W(110) (clean surface), tris(methylcyclopentadienyl)yttrium adsorbed on a full inhibitor layer of aniline (bound by aniline → C6H6N* + ½ H2; 2.7 per nm²), less one molecule per cell,, 1.48 nm² cell
functional: r2SCAN+rVV10
minimum C(molecule)–W(surface) distance: 2.31 Å
Y height of the precursor above the pristine layer's top heavy atom: 2.3 Å
adsorbate net charge from Bader analysis: -0.65 e

bare W-terminated (0001) WC, tricarbonyl(trimethylenemethane)ruthenium adsorbed on a full inhibitor layer of aniline (bound by aniline → C6H6N* + ½ H2; 3.4 per nm²), less one molecule per cell,, 0.88 nm² cell
functional: r2SCAN+rVV10
remark: the layer has a lower form
minimum C(molecule)–W(surface) distance: 2.25 Å
Ru height of the precursor above the pristine layer's top heavy atom: 0.7 Å
adsorbate net charge from Bader analysis: -1.71 e

bare tetragonal W2N(001), of the β-Mo2N type, tricarbonyl(trimethylenemethane)ruthenium adsorbed, 1.46 nm² cell
functional: r2SCAN+rVV10
remark: the adsorbed molecule has a nearly broken bond; the slab has a lower form
minimum C(molecule)–W(surface) distance: 2.13 Å
minimum O(molecule)–W(surface) distance: 2.09 Å
minimum Ru(molecule)–N(surface) distance: 2.44 Å
percentage elongation of the most stretched Ru-C bond of the adsorbate: 73 %
adsorbate net charge from Bader analysis: -2.90 e